r2SCAN+rVV10 gives the (021) face of C10H8CdCl2N2 in Pban (a half layer of H termination above 2 C) a change in distance of the outermost H atoms from the slab midplane on relaxation of -0.30 Å.

r²SCAN gives a neutral missing phosphorus atom in Na4Ag2BiP in Amm2 (phosphorus chemical potential at its upper limit) an E_f of 2.3 eV.